Computed values

* SrAg4 [I4/mmm], +1.6% biaxial strain in the (100) plane, other dimensions held: r2SCAN mean distance to the nearest neighbour 2.887 Å, shortest distance from Sr to its first shell of neighbours 3.407 Å, longest distance from Sr to its first shell of neighbours 3.813 Å
* SnRu8Zr4Ge3 [Pm-3m], cell parameters taken from Ti4Ru8SnGe3: r2SCAN mean distance to the nearest neighbour 2.625 Å, mean distance from the Zr site to its 8 nearest neighbours 2.642 Å
* Y2S3 [Fddd], on the lattice of Sc2S3: r2SCAN mean distance to the nearest neighbour 2.603 Å, mean distance from the Y site to its 6 nearest neighbours 2.631 Å
* Pd3Te8 [R-3], +2.4% strain along [0001], no Poisson relaxation: r2SCAN mean distance to the nearest neighbour 2.697 Å, shortest distance from Te to its first shell of neighbours 2.680 Å, longest distance from Te to its first shell of neighbours 3.240 Å
* Sc3LaO6 [Imm2], +1% biaxial strain in (010), no Poisson relaxation: r2SCAN mean distance to the nearest neighbour 2.111 Å, shortest distance from O to its first shell of neighbours 2.094 Å, longest distance from O to its first shell of neighbours 2.239 Å
* Ti2V2O7 [Fd-3m], cell parameters taken from Al2Ti2O7: HSE06 mean distance to the nearest neighbour 1.944 Å, mean distance from the V site to its 8 nearest neighbours 2.188 Å
* Pb7In2 [P-31m], cell parameters taken from In2Sn7: r2SCAN mean distance to the nearest neighbour 3.340 Å, mean distance from the Pb site to its 12 nearest neighbours 3.382 Å
* ZrTe5 [Cmcm], +1.5% strain along [001], no Poisson relaxation: r²SCAN+D3(BJ) mean distance to the nearest neighbour 2.885 Å, shortest distance from Zr to its first shell of neighbours 2.964 Å, longest distance from Zr to its first shell of neighbours 3.001 Å
* Sc6LuGaO [F-43m], on the lattice of Y6LuGaO: r2SCAN mean distance to the nearest neighbour 2.568 Å, mean distance from the Sc site to its first shell of neighbours 2.310 Å
* Ga4Ru5Mn [P4/mmm], cell parameters taken from MnCo5Ga4: PBEsol mean distance to the nearest neighbour 2.446 Å, mean distance from the Ru site to its first shell of neighbours 2.541 Å
* cinnabar CdTe [P3121], [11-20]–[1-100] shear strain: +3%: PBEsol mean distance to the nearest neighbour 2.820 Å, shortest distance from Cd to its first shell of neighbours 2.817 Å, longest distance from Cd to its first shell of neighbours 2.840 Å
* YB6 [Pm-3m], +2% biaxial strain in (110), no Poisson relaxation: r2SCAN mean distance to the nearest neighbour 1.847 Å, shortest distance from B to its first shell of neighbours 1.647 Å, longest distance from B to its first shell of neighbours 1.765 Å
* ZrHf4S9Te [P3m1], +1% biaxial strain in (0001), no Poisson relaxation: r²SCAN+D3(BJ) mean distance to the nearest neighbour 2.570 Å, shortest distance from S to its first shell of neighbours 2.510 Å, longest distance from S to its first shell of neighbours 2.572 Å
* Ru7Fe [Fm-3m], cell parameters taken from TiRu7: r2SCAN mean distance to the nearest neighbour 2.692 Å, mean distance from the Fe site to its 12 nearest neighbours 2.692 Å
* BaS [P63/mmc], +4.5% shear strain between [0001] and [11-20]: HSE06 mean distance to the nearest neighbour 3.132 Å, shortest distance from S to its first shell of neighbours 3.132 Å, longest distance from S to its first shell of neighbours 3.252 Å
* AgIr5 [P4/mmm], cell parameters taken from Ir5Cu: r2SCAN mean distance to the nearest neighbour 2.648 Å, mean distance from the Ag site to its 12 nearest neighbours 2.748 Å
* Ba2AgLiTe2F2 [P-4m2], cell parameters taken from LiAgPb2Te2F2: PBEsol mean distance to the nearest neighbour 2.655 Å, mean distance from the Ba site to its 4 nearest neighbours 2.576 Å
* AlB2-type MnB2 [P6/mmm], [1-100]–[0001] shear strain: +2.25%: r2SCAN mean distance to the nearest neighbour 1.915 Å, shortest distance from Mn to its first shell of neighbours 2.275 Å, longest distance from Mn to its first shell of neighbours 2.326 Å
* Cs2GeCl3Br [I4mm], cell parameters taken from Cs2SnCl3Br: r2SCAN mean distance to the nearest neighbour 2.973 Å, mean distance from the Ge site to its 6 nearest neighbours 2.761 Å
* Mo3W5 [Im-3m], on the lattice of Nb3W5: r2SCAN mean distance to the nearest neighbour 2.781 Å, mean distance from the Mo site to its 8 nearest neighbours 2.781 Å
* CrAu4 [I4/m], spins up-up-down: PBEsol mean distance to the nearest neighbour 2.825 Å
* GaCr3C2 [P63/mmc], +1% strain along [11-20], no Poisson relaxation: PBEsol mean distance to the nearest neighbour 2.060 Å, shortest distance from C to its first shell of neighbours 1.916 Å, longest distance from C to its first shell of neighbours 2.050 Å
* HfBa2O4 [I4/mmm], +1% biaxial strain in (110), no Poisson relaxation: PBEsol mean distance to the nearest neighbour 2.248 Å, shortest distance from O to its first shell of neighbours 2.078 Å, longest distance from O to its first shell of neighbours 2.099 Å
* Cu3N [Pm-3m], +1.6% biaxial strain in the (110) plane, other dimensions held: r2SCAN mean distance to the nearest neighbour 1.912 Å, shortest distance from Cu to its first shell of neighbours 1.909 Å, longest distance from Cu to its first shell of neighbours 1.924 Å